Computed values

Compound & Symmetry & System & Theory & Remark & Result \\
\hline
PdRb2Se2 & Immm, No. 71 & - & r2SCAN+rVV10 & - & maximum phonon wavenumber 244 cm^-1; highest LO phonon frequency at Γ 244 cm^-1; mean phonon frequency 115 cm^-1; first-moment Debye temperature 220 K; largest phonon band gap 20 cm^-1; zero-point energy (ZPE) 21.3 meV/atom \\
SnGe4O9 & C2, No. 5 & n-type carriers & r2SCAN+SOC & - & S (900 K, doping 1e+18 cm⁻³) -771 μV K⁻¹; S (900 K, doping 1e+19 cm⁻³) -572 μV K⁻¹; S (900 K, doping 1e+20 cm⁻³) -375 μV K⁻¹; S (900 K, doping 1e+21 cm⁻³) -181 μV K⁻¹ \\
MgV2O6 & C2/c & at 300 K & DFT (r2SCAN) & - & lattice thermal conductivity κ_L 3.5 W/(m K); monoisotopic lattice thermal conductivity 3.6 W/(m K); lattice thermal conductivity κ_L for 100 nm grains 3.0 W/(m K); lattice contribution to the thermal diffusivity 1.6 mm²/s; isochoric volumetric heat capacity 2.21 MJ/(m³ K); heat-capacity-weighted anharmonic linewidth-to-frequency ratio in percent 2.8 \\
LaTeO4F & C2/m, No. 12 & - & DFT (r2SCAN) & without LO-TO splitting & highest optical phonon frequency at Γ 854 cm^-1 \\